Computed values

Calculations on NaFr2H3 (I4/mmm, tetragonal) with LDA+SOC yield a lowest zone-centre optic mode frequency (negative when imaginary) of -280.9 1/cm.

With r²SCAN, we obtain for ordered K0.5Na0.5CaFBr2 (Amm2, orthorhombic) a lowest zone-centre optic mode frequency (negative when imaginary) of 35.57 1/cm, a mean electronic dielectric constant ε_∞ of 2.586 and a directionally averaged long-wavelength refractive index of 1.608.

With r²SCAN+rVV10, we obtain for CdSn2O2Cl2 (C2/m, monoclinic) (with the lattice vectors of Sn2ZnO2Cl2) a lowest zone-centre optic mode frequency (negative when imaginary) of 59.07 1/cm.

Calculations on dititanium nitride (Ti2N) (R-3m, rhombohedral) (at a pressure of 8 GPa) with GGA-PBEsol yield a lowest zone-centre optic mode frequency (negative when imaginary) of 242.7 1/cm.

With MACE-MPA-0 (machine-learned potential), we obtain for HfW2TiSi4 (Pm) (remark: doubtful: it relaxed to a cell whose proportions differ from the given one's by over 8%) a lowest zone-centre optic mode frequency (negative when imaginary) of 73.86 1/cm.

With rVV10, we obtain for HfPt3S8 (P-3m1) a lowest zone-centre optic mode frequency (negative when imaginary) of 21.82 1/cm.

Calculations on CdMg2CaO4 (Cmmm, orthorhombic) (-3% (001) biaxial strain) with r²SCAN+D3(BJ)-ATM yield a lowest zone-centre optic mode frequency (negative when imaginary) of 136.3 1/cm, a mean electronic dielectric constant ε_∞ of 3.672 and a directionally averaged long-wavelength refractive index of 1.916.

With GGA-PBEsol, we obtain for GaZnNiCo (I-4m2, tetragonal) a lowest zone-centre optic mode frequency (negative when imaginary) of 194.0 1/cm.

Calculations on LaO2 (Immm, orthorhombic) with r²SCAN yield a lowest zone-centre optic mode frequency (negative when imaginary) of 116.8 1/cm, a directionally averaged lattice thermal conductivity κ_L at 300 K of 9.206 W/m·K and an average κ_L at 300 K (isotopically pure) of 9.213 W/m·K.

Calculations on AlRhSr2 (R3m, rhombohedral) with PET-OMat-S (machine-learned potential) yield a lowest zone-centre optic mode frequency (negative when imaginary) of 98.93 1/cm.

With GGA-PBEsol, we obtain for GaPd2Zr (P6_3/mmc, hexagonal) a lowest zone-centre optic mode frequency (negative when imaginary) of 75.68 1/cm, a phonon-limited basal-plane resistivity at 300 K of 22.58 μΩ-cm, a c-axis resistivity due to electron-phonon scattering at 300 K of 37.32 μΩ-cm, a total EPC strength λ of 0.499 and a conduction-electron mean free path at 300 K of 4.917 nm.

Calculations on Al2GaFe3 (P4/mmm, tetragonal) with HSE03 (remark: doubtful: it relaxed to a cell whose proportions differ from the given one's by over 8%) yield a lowest zone-centre optic mode frequency (negative when imaginary) of 111.0 1/cm.

Calculations on Co4MnEr (F-43m, cubic) with GGA-PBEsol yield a lowest zone-centre optic mode frequency (negative when imaginary) of 139.8 1/cm.

Calculations on HgCs2GeSe4 (I-42m, tetragonal) (-3.6% [110] uniaxial strain, lateral dimensions fixed) with GGA-PBEsol yield a lowest zone-centre optic mode frequency (negative when imaginary) of 35.93 1/cm, a mean electronic dielectric constant ε_∞ of 6.157 and a directionally averaged long-wavelength refractive index of 2.481.

Calculations on SnCuLaS3 (P2_1/m, monoclinic) with HSE06 (remark: doubtful: this method may have relaxed the cell to another structure than the given one) yield a lowest zone-centre optic mode frequency (negative when imaginary) of 48.16 1/cm.

Calculations on Hf3Cu (P4/mmm) with HSE06 yield a lowest zone-centre optic mode frequency (negative when imaginary) of 80.89 1/cm.

With PET-OMat-S+D3(BJ) (machine-learned potential), we obtain for ordered Cd0.75Zn0.25S0.25Te0.75 (P3m1, trigonal) a lowest zone-centre optic mode frequency (negative when imaginary) of 19.98 1/cm.

With r²SCAN, we obtain for zinc-blende silicon carbide (+0.5% (111) biaxial strain) a lowest zone-centre optic mode frequency (negative when imaginary) of 787.7 1/cm.

Calculations on GaOsNbCa (F-43m, cubic) with PET-MAD-S 1.6+D3(BJ) (machine-learned potential) yield a lowest zone-centre optic mode frequency (negative when imaginary) of 149.2 1/cm.

Calculations on Cu4YIn (F-43m, cubic) with GGA-PBEsol yield a lowest zone-centre optic mode frequency (negative when imaginary) of 114.5 1/cm.

Calculations on Ba2TlKBr6 (R3, rhombohedral) (with the lattice vectors of KTlPb2Br6) with HSE06 yield a lowest zone-centre optic mode frequency (negative when imaginary) of 27.37 1/cm.

With SevenNet-l3i5 (machine-learned potential), we obtain for Al5InAs3Sb3 (P3m1, trigonal) a lowest zone-centre optic mode frequency (negative when imaginary) of 29.62 1/cm.

With PET-OMAD-S (machine-learned potential), we obtain for YCsSSe (R3m, rhombohedral) a lowest zone-centre optic mode frequency (negative when imaginary) of 66.87 1/cm, a directionally averaged lattice thermal conductivity κ_L at 300 K of 2.798 W/m·K, a phonon thermal conductivity κ_ph in the plane normal to c at 300 K of 3.307 W/m·K, a c-axis lattice thermal conductivity at 300 K of 1.781 W/m·K and an average κ_L at 300 K (isotopically pure) of 2.818 W/m·K.

Calculations on NbTa2N3 (P6_3/mmc, hexagonal) with PET-MAD-S 1.6 (machine-learned potential) yield a lowest zone-centre optic mode frequency (negative when imaginary) of 76.20 1/cm.

Calculations on PrSeF (P4/nmm, tetragonal) (with the lattice vectors of PrSF) with SevenNet-l3i5 (machine-learned potential) yield a lowest zone-centre optic mode frequency (negative when imaginary) of 84.34 1/cm.

Calculations on InBPSb (P2_1/m, monoclinic) with GGA-PBEsol yield a lowest zone-centre optic mode frequency (negative when imaginary) of -179.8 1/cm.

Calculations on ordered In1.5Al1.5NAs2 (P3m1, trigonal) with MACE-MPA-0 (machine-learned potential) yield a lowest zone-centre optic mode frequency (negative when imaginary) of 25.70 1/cm.

With PBEsol+SOC, we obtain for ordered Ba0.5Sr0.5AgP (P-3m1, trigonal) ((0001) biaxial strain, ε_∥ = -3.6%, ε_⊥ = 0) a lowest zone-centre optic mode frequency (negative when imaginary) of 86.52 1/cm.

Experiment gives ZrO2 (phase not stated) a thermal conductivity of 0.0195 W/(cm K) (ceramic, 298 K). Calculations on ferroelectric orthorhombic zirconia with r²SCAN yield a lowest zone-centre optic mode frequency (negative when imaginary) of 121.2 1/cm, a directionally averaged lattice thermal conductivity κ_L at 300 K of 8.847 W/m·K and an average κ_L at 300 K (isotopically pure) of 8.923 W/m·K.

Calculations on BaCdB2O5 (C2) with SevenNet-0 (machine-learned potential) yield a lowest zone-centre optic mode frequency (negative when imaginary) of 59.35 1/cm.

With SOGGA, we obtain for Sb3AlNAs3 (Cm, monoclinic) (+3% (001) biaxial strain) a lowest zone-centre optic mode frequency (negative when imaginary) of 26.87 1/cm.

Calculations on AlAgNi (Cmcm, orthorhombic) (with the lattice vectors of NiCuAl) with PET-OMat-S (machine-learned potential) (remark: doubtful: it relaxed to a cell whose proportions differ from the given one's by over 8%) yield a lowest zone-centre optic mode frequency (negative when imaginary) of 63.47 1/cm.